- tetragonal Lu2Ge2O7: r2SCAN static dielectric constant 10.8
- orthorhombic LaYO3 [Pnma]: r2SCAN static dielectric constant 39.8 [expt.: LaYO3 (Pnma): static permittivity = 29 (film, La2O3 and Y2O3 combined 1:1)]
- Cs2NiO2 [I4/mmm]: r²SCAN+U+rVV10 and HSE06 static dielectric constant 7.3
- Cs3CoBr5 [I4/mcm]: r²SCAN+U+rVV10 and HSE06 static dielectric constant 5.6
- Tl2GeS3 [P-1]: r²SCAN and r²SCAN+rVV10 static dielectric constant 20.2
- SrZnOS [Cmc21]: r2SCAN static dielectric constant 9.9
- Ca2HfTiO6 [P21/c]: r2SCAN static dielectric constant 49.7
- BaIn2(P2O7)2 [C2/c]: r2SCAN static dielectric constant 9.8
- LiP [P21/c]: r2SCAN static dielectric constant 16.3
- In6TeO12 [R-3]: r2SCAN static dielectric constant 14.7
- Ba3Cr2S6 [R-3c]: r²SCAN and PBEsol+U static dielectric constant 16.0
- CuZn2GaTe4 [I-42m]: r²SCAN and r²SCAN+rVV10 static dielectric constant 11.5
- Tl3VSe4 [I-43m]: r²SCAN and r²SCAN+rVV10 static dielectric constant 20.6
- BaPdF5 [C2/c]: r²SCAN and HSE06 static dielectric constant 8.7
- YSbF8 [P21/m]: r2SCAN static dielectric constant 6.0
- RbFe(HPO3)2 [P63mc]: r²SCAN+U and HSE06 static dielectric constant 7.4
- CoSnF4 [P-1]: r²SCAN+U and HSE06 static dielectric constant 20.3
- K3V3O8 [P-3m1]: r²SCAN+U and HSE06 static dielectric constant 10.8
- ScAlSe3 [Ama2]: r²SCAN and r²SCAN+rVV10 static dielectric constant 10.3
- Ruddlesden-Popper Ba3Zr2S7 [I4/mmm]: r²SCAN and r²SCAN+rVV10 static dielectric constant 49.6
- NaScP2S6 [Fdd2]: r2SCAN static dielectric constant 7.1
- CoW(PO4)2 [P21/m]: r²SCAN+U and HSE06 static dielectric constant 7.2
- Cu2MoO4 [Fd-3m]: r2SCAN static dielectric constant 15.0
- Sr2ZnP2 [Cmc21]: r²SCAN and r²SCAN+rVV10 static dielectric constant 16.7